Calculated properties

| Formula | Space group | Method | Calculated band gap [eV] |
|---|---|---|---|
| monoclinic AgMgGaSe3 | Cc | DD-RSH-CAM with spin-orbit coupling | 2.4 |
| Li2SeO4 | P21/c | r²SCAN+rVV10 | 2.7 |